Calculated properties

Zn4Cd4S4Se3Te (Pm) was studied in PET-OMAD-S (machine-learned potential), where its volume equals 24.1 Å³ per atom.
ordered Hf0.5Zr0.5Br3.5Cl0.5 (P1) was studied in optB88-vdW, where its volume equals 31.6 Å³ per atom.
Within Stillinger-Weber (force field), ordered Cd0.25Zn0.75Se0.25S0.5Te0.25 (Pmm2) is found to have a volume of 24.0 Å³ per atom.
Within r2SCAN+SOC, lithium auride (R-3m) is found to have a volume of 14.5 Å³ per atom.